compound & space group & case & functional & remark & result \\
\hline
Au$_{3}$BaGe & C2/m & Sb replacing Ge, 1 in every 6 substituted & SG4 & - & density of states within about 0.4 eV of the Fermi energy 0.392 states/eV per atom \\
Lu$_{6}$AsS$_{4}$ & Cmcm & - & PBEsol & - & density of states within about 0.4 eV of the Fermi energy 0.502 states/eV per atom \\
BaPd6Ge4 & P-6m2 & neutral Ge vacancy (9-fold site), 33-atom cell & optB88-vdW & - & density of states within about 0.4 eV of the Fermi energy 0.427 states/eV per atom \\
Ge$_{7}$Si$_{3}$C$_{6}$ & Cm & P replacing C (site 1 of 6), 16.7% P substitution & r2SCAN & - & density of states within about 0.4 eV of the Fermi energy 0.172 states/eV per atom \\
RuCaSr$_{2}$O$_{6}$ & P2$_{1}$/c & Bi replacing Ru, 1 in every 4 substituted & r²SCAN+D3(BJ) & - & density of states within about 0.4 eV of the Fermi energy 0.267 states/eV per atom; spin polarization ratio near the Fermi energy 95.24 %; M$_{tot}$ per cell 5 Bohr magnetons; highest spin magnetic moment among all atomic sites 1.016 Bohr magnetons \\
RuRhCo2Ni & Cm & - & r2SCAN & - & density of states within about 0.4 eV of the Fermi energy 1.134 states/eV per atom; spin polarization ratio near the Fermi energy -15.43 %; highest spin magnetic moment among all atomic sites 2.031 Bohr magnetons; excess enthalpy over a mechanical mixture of Cm RuRhCo$_{3}$ and Cm RuRhNi$_{3}$ 2.099 meV atom⁻¹ \\
Cs2TaClBr5 & I4mm & - & LAK & - & density of states within about 0.4 eV of the Fermi energy 0.790 states/eV per atom \\
Zr4NbN4 & I4/m & - & r²SCAN+rVV10 & - & density of states within about 0.4 eV of the Fermi energy 0.326 states/eV per atom \\
Nb4GaC3 & P63/mmc & - & vdW-DF-C09 & - & density of states within about 0.4 eV of the Fermi energy 0.299 states/eV per atom \\
GaRu$_{5}$Zr$_{4}$ & P4/mmm & - & SG4 & - & density of states within about 0.4 eV of the Fermi energy 0.314 states/eV per atom \\
Ga$_{2}$ZnCuLa & I-4m2 & Li replacing Cu, 1 in every 5 substituted & HSE06 & - & density of states within about 0.4 eV of the Fermi energy 0.332 states/eV per atom \\
Co$_{8}$Nb$_{2}$TaTi & P-4m2 & neutral Nb-on-Co antisite (site 2 of 2), simulation box of 24 atoms & r2SCAN & doubtful & density of states within about 0.4 eV of the Fermi energy 1.098 states/eV per atom; spin polarization ratio near the Fermi energy -4.45 %; M$_{tot}$ per cell 20.89 Bohr magnetons; highest spin magnetic moment among all atomic sites 1.597 Bohr magnetons \\
Ni2In3 & P-3m1 & Sc substituting for Ni, 16.7% Sc & PBEsol & - & density of states within about 0.4 eV of the Fermi energy 0.446 states/eV per atom \\
InZn$_{2}$Sr & R3m & neutral Zn vacancy (6-fold site), simulation box of 32 atoms & HSE12s & - & density of states within about 0.4 eV of the Fermi energy 0.436 states/eV per atom \\
MnTi$_{6}$P$_{2}$ & P31m & Hf replacing Ti (12-fold site), 1 in every 18 substituted & r²SCAN+rVV10+SOC & doubtful: the cells may differ in a second way, such as a distortion that only some of them made, so their differences needn't come from the stated change & density of states within about 0.4 eV of the Fermi energy 0.801 states/eV per atom \\
NbTaZr$_{2}$Te$_{8}$ & P-3m1 & - & rVV10 & - & density of states within about 0.4 eV of the Fermi energy 0.537 states/eV per atom \\
L12 Pd$_{3}$Fe & Pm-3m & Au replacing Pd, 1 in every 24 substituted & WC & - & density of states within about 0.4 eV of the Fermi energy 1.027 states/eV per atom; spin polarization ratio near the Fermi energy -53.21 %; highest spin magnetic moment among all atomic sites 3.261 Bohr magnetons \\
Al$_{3}$NiTa$_{2}$ & R-3m & - & WC & - & density of states within about 0.4 eV of the Fermi energy 0.568 states/eV per atom \\
SnZn$_{4}$La$_{2}$Ge$_{3}$ & C222 & In replacing Ge (4-fold site), 1 in every 9 substituted & PBEsol & - & density of states within about 0.4 eV of the Fermi energy 0.408 states/eV per atom \\
ZnNiIrNb & I-4m2 & Al replacing Ni, 1 in every 8 substituted & HSE06 & - & density of states within about 0.4 eV of the Fermi energy 0.403 states/eV per atom \\
Al$_{2}$Cu$_{4}$HfCa & P-6m2 & neutral Hf vacancy, simulation box of 32 atoms & AM05 & - & density of states within about 0.4 eV of the Fermi energy 0.444 states/eV per atom \\
AuPd$_{2}$AgO$_{4}$ & P2/m & neutral O vacancy (4-fold site), simulation box of 24 atoms & PBEsol & - & density of states within about 0.4 eV of the Fermi energy 0.385 states/eV per atom \\
VSiSb & P4/nmm & - & MS0 & - & density of states within about 0.4 eV of the Fermi energy 0.230 states/eV per atom \\
Fr3As & P63/mmc & - & revTPSS & doubtful: the average over energy may be far from the value at the Fermi level itself, and can even change the other way & density of states within about 0.4 eV of the Fermi energy 0.758 states/eV per atom \\